DFT results

Task: estimate the r2SCAN+rVV10 shifted to the HSE06 gap result for YVSe4 (P-1).
Answer: theoretical absorption onset relative to the band gap 0.19 eV, lowest photon energy with direct absorption coefficient α$_{dir}$ ≥ 10 μm⁻¹ 2.27 eV, direct optical absorption coefficient α at λ = 589 nm 2.7 per μm and limiting efficiency of a 0.5-micrometre-thick solar cell based on the direct absorption spectrum 20.9 %

Task: estimate the r2SCAN+rVV10 result for GeVSe$_{4}$ (P2/m).
Answer: average atomic basin volume of germanium from Bader analysis 13.1 Å^3, average atomic basin volume of vanadium from Bader analysis 9.9 Å^3 and average atomic basin volume of selenium from Bader analysis 27.5 Å^3